formula & symmetry & theory & remark & energy of mixing from Ba3Mn2O8 and Sr3Mn2O8 in the R-3m structure [meV/atom] \\
\hline
Mn$_2$SrBa$_2$O$_8$ & R$\bar{3}$m & LDA+U & doubtful: it includes the strain energy of another functional's geometry & 17.83 \\